First-principles data

ordered Ba0.5Sr0.5Cu2O3 (C2/m) was studied in DFT (r2SCAN), where its mean Sr–neighbor distance (8 nearest neighbors) equals 2.683 angstrom and its mean Ba–neighbor distance (8 nearest neighbors) equals 2.747 angstrom.